DFT results

We ran r2SCAN on the (10-11) surface plane of rosiaite-type CaO6Sb2 (top layer O, then O and Sb, from the bulk band edges) and found that its E_vac − E_CBM is 4.4 eV. We ran HSE06 on the (110) surface plane of CuC4ONH7Cl [C2/m] (top layer O, then H, from the bulk band edges) and found that its E_vac − E_CBM is 2.1 eV.